* Ti₅Ga [Cmmm]: HSE volume 16.6 Å³ per atom
* LiZrRhSn [F-43m]: GGA-PBEsol volume 16.3 Å³ per atom
* Cd2Hg2ZnS5 [Cm]: PET-MAD-S 1.6 (machine-learned potential) ΔEf -0.62 eV/atom
* BaTaNbO₆ [Cm], +1.5% uniaxial strain along [001], other dimensions held: HSE calculated direct gap Eg,dir 5.308 eV
* BaAgCuZn [R3m]: GGA-PBEsol ΔEf -0.13 eV/atom
* KVCl₃ [P6₃/mmc]: HSE (remark: not the ground state) magnetic moment 0.60 μB/atom
* tetragonal platinum(II) sulfide: r²SCAN (remark: without LO-TO splitting) top zone-centre optical mode 473 cm⁻¹
* Y₃NiLi₂Al₃ [P-62m], on the lattice of Y3NiZn2Al3: HSE calculated energy gap 0.00 eV
* GaAlP2 [P-4m2], -1.5% uniaxial strain along [100]: PET-OMat-S (machine-learned potential) average lattice thermal conductivity at 300 K 46.26 W/m·K, lattice thermal conductivity perpendicular to the c axis at 300 K 50.33 W/m·K, c-axis κ_lat at 300 K 38.12 W/m·K, isotropic average of the lattice thermal conductivity tensor at 300 K in the absence of isotopic disorder 47.50 W/m·K
* InVSe₂ [P-6m2]: PBEsol+DMFT largest persistent d-electron local moment in the paramagnet 0.374 Bohr magnetons, largest instantaneous d-shell moment m_inst 1.908 Bohr magnetons, mass enhancement m*/m 1.335
* WCuPtNi [I-4m2]: PET-OMat-S (machine-learned potential) bulk elastic modulus 236 GPa
* Au₂AgSn [P4/mmm]: HSE electronic DOS in a window of about ±0.2 eV centered on the Fermi energy 0.233 states/eV per atom, average Fermi velocity 12.05 10⁵ m/s
* Nb₂AlC [R-3m], +3% biaxial strain in the (0001) plane: PBEsol+DMFT largest persistent d-electron local moment in the paramagnet 0.067 Bohr magnetons, largest instantaneous d-shell moment m_inst 1.702 Bohr magnetons, mass enhancement m*/m 1.080
* RbCd₄P₂As [R-3m]: GGA-PBEsol calculated energy gap 0.00 eV
* CdAgPO₄ [I-4]: MACE-MPA-0 (machine-learned potential) arithmetic mean of the Voigt and Reuss shear moduli 10.06 GPa, aggregate Young's modulus Y (VRH) 28.37 GPa, elastic constant C11 77.94 GPa, elastic constant C12 52.77 GPa, elastic constant C13 49.07 GPa, elastic constant C33 48.28 GPa
* ordered In₀.₇₅Ga₀.₂₅As [Pmm2]: r²SCAN (remark: without LO-TO splitting) top zone-centre optical mode 245 cm⁻¹
* CsCdBiCl₆ [P312]: r²SCAN volume 36.4 Å³ per atom
* AlB₂N₃ [Cm], at 2.5 GPa: r2SCAN+rVV10 volume 8.5 Å³ per atom
* Zr₆InGa₂N₃ [C2/m]: HSEsol volume 16.1 Å³ per atom
* InAl₄SbAs₄ [Imm2], +1.5% biaxial strain in the (001) plane: GGA-PBEsol (remark: doubtful) static k value 13.4
* zinc-blende beryllium sulfide, +1% biaxial strain in the (111) plane: PBEsol on HSE06 bands with spin–orbit coupling directionally averaged electron mobility at 300 K 450.5 cm² V⁻¹ s⁻¹, directionally averaged electron mobility in the plane of the applied strain at T = 300 K 452.1 cm² V⁻¹ s⁻¹, cross-plane electron mobility (normal to the strained plane, 300 K) 447.4 cm² V⁻¹ s⁻¹, orientation-averaged mobility of holes at 300 K 174.4 cm² V⁻¹ s⁻¹, average hole mobility in the strained plane at 300 K 84.83 cm² V⁻¹ s⁻¹, hole mobility perpendicular to the strained plane at 300 K 353.6 cm² V⁻¹ s⁻¹
* Cu (copper), +3.6% shear strain between [001] and [110]: GGA-PBEsol electrical resistivity at 300 K 1.7 μΩ-cm [expt.: unstrained Cu (Fm-3m): resistivity 1.68 μΩ cm (bulk)]
* Mg₂Rh₄GaSi [P4/mmm]: optB88-vdW calculated energy gap 0.00 eV
* Ti₃AuZn₂ [P4mm]: WC electronic DOS in a window of about ±0.2 eV centered on the Fermi energy 0.640 states/eV per atom
* Zr₂TiSSe₅ [Cm]: rVV10 min. optical phonon freq. at Γ (imag. as negative) -71.80 cm⁻¹
* HgRh₂O₄ [Fd-3m]: GGA-PBEsol hole effective mass (harmonic mean over directions) 2.954 m₀, arithmetic mean of the Voigt and Reuss shear moduli 36.29 GPa, aggregate Young's modulus Y (VRH) 101.9 GPa, elastic constant C11 212.8 GPa, elastic constant C12 157.1 GPa
* Cs2Na3LiF6 [C2]: BLYP (remark: doubtful: it includes the strain energy of another functional's geometry) ΔEf -2.81 eV/atom
* TaIn₃ [I4/mmm]: optB88-vdW min. optical phonon freq. at Γ (imag. as negative) 66.70 cm⁻¹
* MgLaCuP₂ [P3m1], -1.6% biaxial strain in the (11-20) plane: r²SCAN static k value 19.2
* SrLaAsS [R3m]: HSE calculated direct gap Eg,dir 1.610 eV
* SrLiN [I4mm]: r²SCAN volume 15.9 Å³ per atom
* Hf₃RhCu₂ [P4/mmm]: GGA-PBEsol bulk elastic modulus 156 GPa